Calculated properties

At the r²SCAN shifted to the HSE06 gap level, Li7Nb8O24 (No. 1) shows a theoretical absorption onset relative to the band gap of 0.06 eV, a threshold energy for direct absorption of 10 per micrometer of 5.37 eV, an α_direct at λ = 589 nm of 0.00 per μm and a theoretical maximum power conversion efficiency of a 0.5 μm thick solar cell from direct absorption of 14.1 %.